First-principles data

[DFT-HSE06] ordered LiHf₀.₇₅Ti₀.₂₅RhPb [P-43m, #215]: median energy of optical excitations = 3.693 eV, mixing enthalpy with respect to F-43m LiHfRhPb and F-43m LiTiRhPb = 1.970 meV atom⁻¹
[OFR2] YBi₂ScO₆ [P1, #1]: median energy of optical excitations = 6.159 eV
[MGGAC] SnPb₅S₃Te₂Se [Cm, #8]: median energy of optical excitations = 3.134 eV
[PBE0-1/3] Ba₃As₂S₈ [P-3m1, #164]: median energy of optical excitations = 8.761 eV
[DFT-PBEsol] ZnSnO₃ [R-3c, #167]: median energy of optical excitations = 7.976 eV
[rev-vdW-DF2] CuNCO [P21/m]: median energy of optical excitations = 4.338 eV
[CAM-B3LYP] NaSbSe₂ [C2/m, #12]: median energy of optical excitations = 6.252 eV
[DFT-PBEsol] tetragonal rutile SnO₂: median energy of optical excitations = 8.117 eV